crystal  system  functional  remark  result
6-atom Sn cluster on Ru(0001) covered by a full monolayer of H in fcc hollow sites  lowest-energy structure found, unreacted with the surface  RPBE  the same calculation in r2SCAN+rVV10 missed its lab check; includes the adatoms' reaction with the surface's H; a larger cell may hold a lower, longer shape; rests on an intact structure that is metastable against reacting with the surface  binding energy per atom relative to isolated adatoms (positive = bound) -0.17 eV; adatom detachment energy (one atom, final state an isolated adatom) -0.88 eV
Sn_5 on clean GaAs(110)  lowest-energy structure found, unreacted with the surface  rev-vdW-DF2  the same calculation in r2SCAN+rVV10 missed its lab check; the flat form isn't level  binding energy per atom relative to isolated adatoms (positive = bound) 0.40 eV; adatom detachment energy (one atom, final state an isolated adatom) 0.75 eV; binding energy relative to separate adsorbed clusters of 3 and 2 atoms (positive if bound) 0.94 eV
Fe_6 cluster adsorbed on a freestanding MoS2 monolayer with a top-side S vacancy concentration of 1/16  lowest-energy structure found, unreacted with the surface  rev-vdW-DF2  the same calculation in r2SCAN+rVV10 missed its lab check; each separated part has a vacancy of its own  binding energy per atom relative to isolated adatoms (positive = bound) -0.17 eV; adatom detachment energy (one atom, final state an isolated adatom) -0.25 eV
a 4-atom In cluster on bare RuO2(110)  lowest form found, unreacted with the surface  r2SCAN+rVV10  this method missed its lab check; the slab's magnetism may be an artefact  binding energy per atom relative to isolated adatoms (positive = bound) -0.17 eV; average binding energy per atom of the supported cluster, free-atom reference (positive = bound) 3.13 eV; binding energy relative to separate adsorbed clusters of 2 and 2 atoms (positive if bound) -0.15 eV
a 2-atom Rh cluster on Al(111)  lowest form found, including any reaction with the surface  RPBE  the same calculation in r2SCAN+rVV10 missed its lab check; it reacts with the surface, and a lower structure may well be missing  binding energy per atom relative to isolated adatoms (positive = bound) 0.16 eV
Mo_4 on clean monoclinic ZrO2(-111)  lowest-energy structure found, unreacted with the surface  rev-vdW-DF2  the same calculation in r2SCAN+rVV10 missed its lab check; rests on an intact structure that is metastable against reacting with the surface  binding energy per atom relative to isolated adatoms (positive = bound) 2.40 eV; adatom detachment energy (one atom, final state an isolated adatom) 3.37 eV
a 4-atom Mg cluster on TiN(111), with a full layer of F in the places of the next N  lowest form found, unreacted with the surface  PBEsol  the same calculation in r2SCAN+rVV10 missed its lab check; an idealized termination  binding energy per atom relative to isolated adatoms (positive = bound) 0.49 eV; adatom detachment energy (one atom, final state an isolated adatom) 0.58 eV; ΔE per atom relative to bulk metal 1.18 eV; average binding energy per atom of the supported cluster, free-atom reference (positive = bound) 0.54 eV; binding energy relative to separate adsorbed clusters of 2 and 2 atoms (positive if bound) 0.86 eV
6-atom Mg cluster on clean Si(100), p(2×2) asymmetric-dimer reconstruction  lowest-energy structure found, unreacted with the surface  r2SCAN+rVV10  this method missed its lab check; may include a change of the surface itself  binding energy per atom relative to isolated adatoms (positive = bound) -0.06 eV
Fe cluster with 5 atoms on Ag(111)  lowest-energy structure found, unreacted with the surface  RPBE  the same calculation in r2SCAN+rVV10 missed its lab check  binding energy per atom relative to isolated adatoms (positive = bound) 1.08 eV; adatom detachment energy (one atom, final state an isolated adatom) 1.72 eV; ΔE per atom relative to bulk metal 1.39 eV; average binding energy per atom of the supported cluster, free-atom reference (positive = bound) 2.88 eV; binding energy relative to separate adsorbed clusters of 3 and 2 atoms (positive if bound) 2.22 eV
Sn6 cluster adsorbed on monolayer WS2  lowest-energy structure found, unreacted with the surface  r2SCAN+rVV10  this method missed its lab check  binding energy per atom relative to isolated adatoms (positive = bound) 1.77 eV; adatom detachment energy (one atom, final state an isolated adatom) 2.54 eV; average binding energy per atom of the supported cluster, free-atom reference (positive = bound) 2.79 eV; binding energy relative to separate adsorbed clusters of 4 and 2 atoms (positive if bound) 3.09 eV; binding energy relative to separate adsorbed clusters of 3 and 3 atoms (positive if bound) 3.53 eV
a 3-atom Mn cluster on β-Si3N4(10-10) with 4.5 NH2 and 4.5 NH per nm²  lowest form found, unreacted with the surface  r2SCAN+rVV10  this method missed its lab check; may include a change of the surface itself  binding energy per atom relative to isolated adatoms (positive = bound) 0.67 eV; adatom detachment energy (one atom, final state an isolated adatom) 1.33 eV; average binding energy per atom of the supported cluster, free-atom reference (positive = bound) 1.33 eV
cluster of 5 tungsten atoms on hydroxylated monoclinic HfO2(-111) with terminal and bridging OH densities of 2.3 and 2.3 per nm²  lowest-energy structure found, unreacted with the surface  rev-vdW-DF2  the same calculation in r2SCAN+rVV10 missed its lab check; rests on an intact structure that is metastable against reacting with the surface  binding energy per atom relative to isolated adatoms (positive = bound) 3.05 eV; adatom detachment energy (one atom, final state an isolated adatom) 4.28 eV; ΔE per atom relative to bulk metal 2.99 eV; average binding energy per atom of the supported cluster, free-atom reference (positive = bound) 5.74 eV; binding energy relative to separate adsorbed clusters of 3 and 2 atoms (positive if bound) 5.48 eV